First-principles data

compound; space group; theory; volume [Å³/atom]
monoclinic calcium zirconium tin oxide CaZrSn2O7; C2, No. 5; PBEsol; 15